First-principles data

Formula, Symmetry, Case, Method, Remark, Result
LiCoO2 (lithium cobalt oxide), P4/mmm, -, rSCAN, -, density of states within about 0.2 eV of the Fermi level 0.388 states/eV per atom; mean Fermi velocity 3.945 10⁵ m/s; spin polarisation near the Fermi level -25.69 %; largest spin moment on one atom 2.535 μB; energy relative to the R-3m structure 229.9 meV/atom
B2 MgSc, Pm-3m, -1% uniaxial strain along [110], rVV10, -, density of states within about 0.2 eV of the Fermi level 1.260 states/eV per atom; mean Fermi velocity 2.993 10⁵ m/s
Re2S2SeTe, P3m1, -, DFT-r2SCAN, -, density of states within about 0.2 eV of the Fermi level 0.566 states/eV per atom; spin polarisation near the Fermi level 15.85 %; largest spin moment on one atom 0.646 μB
GaAs (gallium arsenide), P63/mmc, -, DFT (LDA), doubtful, density of states within about 0.2 eV of the Fermi level 0.185 states/eV per atom
VHf2, P-6m2, -, DFT-r2SCAN, -, density of states within about 0.2 eV of the Fermi level 0.912 states/eV per atom; mean Fermi velocity 2.869 10⁵ m/s
NbAs2, I4/mmm, -, vdW-DF-C09, -, density of states within about 0.2 eV of the Fermi level 0.484 states/eV per atom
Pt2Si, P-62m, -3% biaxial strain in the (0001) plane, r2SCAN+SOC, -, "density of states within about 0.2 eV of the Fermi level 0.197 states/eV per atom; energy relative to the unstrained cell 19.66 meV/atom; mean in-plane stress, positive in tension -7.457 GPa"
CdPbSe2, P4/mmm, external pressure of 1.5 GPa, BLYP, -, density of states within about 0.2 eV of the Fermi level 0.178 states/eV per atom; mean Fermi velocity 5.488 10⁵ m/s
NbSi4CGe4, R3m, -, r2SCAN+rVV10, -, density of states within about 0.2 eV of the Fermi level 0.395 states/eV per atom
rock-salt hafnium carbide, -, "(110) biaxial strain, ε∥ = +1%, ε⊥ = 0", MS2, -, density of states within about 0.2 eV of the Fermi level 0.133 states/eV per atom
V2TaNbSi4, Pmmm, external pressure of 4 GPa, WC, -, density of states within about 0.2 eV of the Fermi level 0.586 states/eV per atom
PdReTe4, P-3m1, -, rev-vdW-DF2, -, density of states within about 0.2 eV of the Fermi level 0.901 states/eV per atom
WCoGe2Si2, P4/mmm, -, DFT (LDA), -, density of states within about 0.2 eV of the Fermi level 0.336 states/eV per atom
Cr2LaKO6, P4/mmm, external pressure of 8 GPa, DFT (LDA), -, density of states within about 0.2 eV of the Fermi level 0.515 states/eV per atom; spin polarisation near the Fermi level 95.48 %; largest spin moment on one atom 1.970 μB
Li2GdIn, Fm-3m, -, SCAN, "doubtful: the average over energy may be far from the value at the Fermi level itself, and can even change the other way", density of states within about 0.2 eV of the Fermi level 0.208 states/eV per atom; mean Fermi velocity 4.959 10⁵ m/s; spin polarisation near the Fermi level 15.71 %
Ga2InSbAs2, P3m1, -, DFT-PBE, doubtful, density of states within about 0.2 eV of the Fermi level 0.031 states/eV per atom